DFT results

GGA-PBEsol gives zinc telluride (ZnTe) (P6₃mc, hexagonal) a lowest Γ-point phonon frequency excluding acoustic modes (imaginary reported as negative) of 33.39 cm⁻¹.